HSE06 on r2SCAN geometries gives an O atom (bonded to 4 In; 3.66 Å from the defect) at interstitial H (charge -1; as a hydroxyl; nearest metals In at 2.6 Å, Ga at 2.6 Å, Ga at 2.8 Å, In at 2.8 Å and In at 3.1 Å) in amorphous In-Ga-Zn-O (In:Ga:Zn = 10:1:1) (remark: such values missed their lab check; a learned potential made the glass; it may ionize in a larger cell; metals trap two of the electrons, and in HSE06 such forms are almost never as stable as charge +1; includes a lasting rearrangement of the glass) a quadrupole coupling C_Q of ¹⁷O of 2.41 MHz. PBE0-D3(BJ)//ωB97X-D3(BJ) predicts that the gas-phase ion-pair formation e⁻ + Mo(CO)4(SMe2) → Mo(CO)3(SMe2)⁻ + CO⁺ + e⁻ (remark: not checked against measurements) has a thermochemical threshold energy at 0 K of 14.69 eV.